First-principles data

cleavage of the Hf–O bond by the oxygen atom of NH2OH in a Hf(OH)3-OHf(OH)3 cluster representing HfO2 in water, 3 extra explicit H2O, [etchant] = 1 M, incoming ligand coordinates to the metal first by B3LYP-D4/C-PCM (remark: this method missed its lab check; the metal has fewer neighbors than in many solids, so may react far more easily than its film; the metal may hold too few waters; ωB97M-V's barriers on metals are below measured ones; forms with a further bridge, which can be much lower, were left out) -> G(top) − G(bottom) at 25 °C for the two points that set the ωB97M-V barrier 40.8 kJ mol⁻¹